First-principles data

At the HSE level, Ga31HfSb32 in P-43m shows a theoretical Eg of 0.17 eV.

At the r2SCAN+rVV10 level, GdLiRb2H6 in Fm-3m shows an average volume per atom of 16.6 Å^3/atom.